Calculations on SiH4(ads) → SiH3(ads) + H(ads) on Ru(0001) at a Si precoverage of 11.8 nm⁻² (1.02 nm² cell) with RPBE//rev-vdW-DF2 (remark: not checked against measurements; an adsorbed state may be short-lived; the surface itself rearranges; the layer rearranges into a lower form than its reference; the layer has a lower arrangement that the search missed) yield a ΔEr (each adsorbed species calculated separately) of -1.39 eV.